First-principles data

- Mo3Ta2S10 (Cm), atomically thin sheet, 1L: r2SCAN+D3(BJ) density of states within about 0.2 eV of the Fermi energy 0.308 states/eV per atom
- AlNiRu2Ti2 (P3m1), neutral Al on the Ti site (Al_Ti) (next to 3 Al, 3 Ni, 5 Ru and 3 Ti), pure-element reservoirs, 36-atom supercell: MACE-MPA-0 (machine-learned potential) formation energy E_f -0.15 eV
- SrPd2Ga (R-3m), neutral Sr vacancy (16-fold site), 48-atom cell: HSE06 density of states within about 0.4 eV of the Fermi energy 0.343 states/eV per atom
- Cu2AgSbSe4 (I-42m), neutral Sb on the Se site (Sb_Se), pure-element reservoirs, 32-atom supercell: PET-OMAD-S (machine-learned potential) formation energy E_f 0.71 eV
- Pd2P (Fm-3m), (311) face, 8.5-Å-thick slab: rev-vdW-DF2 (remark: doubtful: it includes the strain energy of another functional's geometry) surface energy σ 1.30 J/m2
- fluorite-type Sn2Pt, Cd incorporated on the Pt sublattice (Cd_Pt), 1-in-8 replacement: r2SCAN+SOC (remark: doubtful) ΔE_sub 2.44 eV
- ReNaKRbO4 (I-4): PBEsol formation enthalpy -1.67 eV atom⁻¹
- Mn2BaPAs (I4mm): BEEF-vdW (remark: doubtful: the cells may be in different spin or electronic states, so their differences needn't come from the stated change) density of states within about 0.4 eV of the Fermi energy 0.711 states/eV per atom
- Sc5AsSe4 (Immm), neutral missing Se atom (v_Se) (site 1 of 2), pure-element reservoirs, 30-atom supercell: r2SCAN+D3(BJ)-ATM+SOC (remark: doubtful: it includes the strain energy of another functional's geometry) formation energy E_f 4.32 eV
- K5RbAs2 (P3m1), neutral missing K atom (v_K) (next to 3 As, 3 K and 3 Rb), pure-element reservoirs, 24-atom supercell: r2SCAN+D3(BJ)-ATM formation energy E_f 1.30 eV
- Ga5In2Sb7 (P1), S incorporated on the Sb sublattice (S_Sb) (site 5 of 7), 1-in-14 replacement: HSE06 (remark: doubtful) ΔE_sub 0.42 eV
- Ir3Mo (P63/mmc), Cu incorporated on the Ir sublattice (Cu_Ir), 1-in-18 replacement: r2SCAN density of states within about 0.4 eV of the Fermi energy 0.621 states/eV per atom
- NbLa3O7 (Cmcm), Sc incorporated on the La sublattice (Sc_La) (4-fold site), 1-in-12 replacement: PBEsol lattice parameter a 11.03 Å, b lattice parameter 7.562 Å, cell length c 7.618 Å, average bond length at the dopant site (4 nearest neighbors) 2.133 Å, ΔV_atom/V_atom -1.224 %
- In2ScYN4 (P4mm), (110) face, 11.7-Å-thick slab: PET-MAD-S 1.6+D3(BJ) (machine-learned potential) surface energy σ 1.25 J/m2
- Cr5Ge3C (P63/mcm): PBEsol+DMFT long-time d-shell moment in the paramagnet (maximum over sites) 0.597 μB, largest unscreened (instantaneous) d-shell local moment 2.022 μB
- AlNb5 (Cmmm): r2SCAN formation enthalpy -0.14 eV atom⁻¹